## Mo3Cr3Si2 [R32]
r²SCAN results
Curie–Weiss θ: 33 K

## orthorhombic Ba6Mn5O16 [#64]
r²SCAN results
Curie–Weiss θ: -279 K
magnon band width: 55 meV
largest spin-wave velocity: 12 km/s
smallest spin wave velocity: 3.6 km/s

## HfCoPdZn [F-43m]
r²SCAN results
Curie–Weiss θ: 165 K

## tetragonal V2MoIn [#123]
r²SCAN results
Curie–Weiss θ: 118 K

## tetragonal HfCr2Ga4 [#139]
r²SCAN results
Curie–Weiss θ: -609 K

## Cs2V3MoF12 [R-3m]
r²SCAN results
Curie–Weiss θ: 114 K

## tetragonal SrFeIrP2 [#119]
r²SCAN results
remark: The state that began with all its spins parallel has lost its moments, and lies 6.1 meV per spin above this order in r2SCAN, which is far less than parallel spins do in the model. So its spins don't follow the model, and none of these values can be relied on
Curie–Weiss θ: -961 K

## tetragonal EuCu4Al8 [#139]
r²SCAN+U results
Curie–Weiss θ: -37 K